| Formula | Space group | Case | Method | Remark | Result |
|---|---|---|---|---|---|
| HfGeO4 (hafnium germanate) | I4_1/a | As atom occupying an O lattice site, sublattice concentration 1/16 | PBEsol | - | energy of substitution 7.69 eV |
| ZrPd2In | Fm-3m | (110) surface, 4.6 Å film | r2SCAN | - | mean nearest-neighbour (NN) spacing 2.687 angstrom; slab thickness between the outermost nuclei 2.603 angstrom; shortest interatomic contact 2.624 angstrom |
| TiMo3 | - | thin (010)-oriented layer, t_film ≈ 9 Å, surface ∥ parent {110}_cubic, outermost Ti → Ta | rev-vdW-DF2 | - | vacuum work function 4.92 eV |
| TiMoC | R3m | neutral vacancy on the C sublattice (site 2 of 2), periodic cell with 24 atoms | TM | - | electronic density of states near the Fermi level (within about 0.4 eV) 0.739 states/eV per atom |
| K2MnI5 | I4mm | - | vdW-DF | doubtful | electron band mass 1.28 mₑ |
| WCo | R-3m | - | PBEsol+DMFT | - | largest long-lived d-shell local moment in the paramagnetic state 0.413 Bohr magnetons; max. d-shell μ_inst 1.542 Bohr magnetons; m*/m_band 1.581 |
| UAl3 | Pm-3m | Si substituting for Al, 1 in 24 | HSE06 | not the ground state; doubtful | energy of substitution -0.09 eV |
| Mg2HgZnS4 | I-42m | (100) slab, 5.7 Å thick layer | HSE06 | - | ionisation energy 6.48 eV |